Computed values

Calculations on Si₄C₃Ge (space group P4̄3m) ((001) biaxial strain, ε = +3%) with DFT (LDA) (remark: doubtful: the k-mesh, or the interpolation on it, may be too coarse) yield a density of states within about 0.2 eV of the Fermi level of 0.133 states/eV per atom. Calculations on V3Ga (space group Pm-3n) (on the lattice of Nb3Ga) with DFT-r2SCAN yield a density of states within about 0.2 eV of the Fermi level of 1.210 states/eV per atom, a spin polarisation near the Fermi level of -42.03 % and a largest spin moment on one atom of 0.699 μB. With BEEF-vdW, we obtain for Sc2TiGeN (space group P4/mmm) a density of states within about 0.2 eV of the Fermi level of 0.883 states/eV per atom. With MS-PBEl, we obtain for AgY₂Si (space group Fm3̄m) a density of states within about 0.2 eV of the Fermi level of 0.732 states/eV per atom and a mean Fermi velocity of 3.173 10⁵ m/s. Calculations on MgScAuPt (space group P4mm) (on the lattice of MgScIrPt) with WC+SOC yield a density of states within about 0.2 eV of the Fermi level of 0.411 states/eV per atom and a mean Fermi velocity of 7.062 10⁵ m/s. Calculations on InMnVCl6 (space group P312) with LDA+U yield a density of states within about 0.2 eV of the Fermi level of 0.446 states/eV per atom, a spin polarisation near the Fermi level of 99.85 % and a largest spin moment on one atom of 4.517 μB. Calculations on CSi7 (space group P-4m2) with DFT-r2SCAN yield a density of states within about 0.2 eV of the Fermi level of 0.025 states/eV per atom. Calculations on Au3BiS4 (space group I-42m) with r2SCAN+SOC yield a density of states within about 0.2 eV of the Fermi level of 0.609 states/eV per atom. With DFT-r2SCAN, we obtain for MoNiO₃ (space group R3̄) ((0001) biaxial strain, ε = -2%) a density of states within about 0.2 eV of the Fermi level of 0.271 states/eV per atom, a spin polarisation near the Fermi level of 79.43 %, a largest spin moment on one atom of 1.469 μB, an energy relative to the unstrained cell of 8.515 meV/atom and a mean in-plane stress, positive in tension of -6.975 GPa. With MS1, we obtain for ScHf₂N (space group P6₃/mmc) a density of states within about 0.2 eV of the Fermi level of 0.791 states/eV per atom. With DFT (LDA), we obtain for SnTa₂Mg (space group P4/mmm) a density of states within about 0.2 eV of the Fermi level of 0.419 states/eV per atom and a mean Fermi velocity of 4.505 10⁵ m/s. Calculations on TaSe₂ (space group R3̄m) (+3.38% [11̄00]/[112̄0] shear strain) with r2SCAN+D3(BJ) yield a density of states within about 0.2 eV of the Fermi level of 0.535 states/eV per atom, a mean Fermi velocity of 5.072 10⁵ m/s, an energy relative to the unstrained cell of 4.453 meV/atom and a shear stress of 1.850 GPa. With DFT-r2SCAN, we obtain for WV₂ (space group C2/m) a density of states within about 0.2 eV of the Fermi level of 1.133 states/eV per atom, a shear modulus (Hill average) of 53.21 GPa, a Young's modulus (Hill average) of 148.3 GPa, a Poisson's ratio (Hill average) of 0.393, a longitudinal speed of sound in a polycrystal of 5.196 km/s and a transverse speed of sound in a polycrystal of 2.179 km/s. Calculations on Zr₄CN₂O (space group P2/m) (with the lattice vectors of Ti₄CN₂O) with TM yield a density of states within about 0.2 eV of the Fermi level of 0.260 states/eV per atom. Calculations on W4CuGa (space group I422) with DFT-PBEsol yield a density of states within about 0.2 eV of the Fermi level of 0.590 states/eV per atom, a shear modulus (Hill average) of 85.48 GPa, a Young's modulus (Hill average) of 231.8 GPa, an elastic constant C11 of 360.6 GPa, an elastic constant C12 of 255.7 GPa and an elastic constant C13 of 200.5 GPa. Calculations on Au₂Pd₃V (space group Cmmm) (with the lattice vectors of TiPd₃Au₂) with DFT-PBEsol yield a density of states within about 0.2 eV of the Fermi level of 0.921 states/eV per atom, a spin polarisation near the Fermi level of 44.32 % and a largest spin moment on one atom of 1.330 μB.